GGA-PBEsol run on Ga2LuScO6 in Cm finished: average distance between Lu and its 4 nearest neighbours = 2.167 angstrom, average distance between Sc and its 4 nearest neighbours = 1.990 angstrom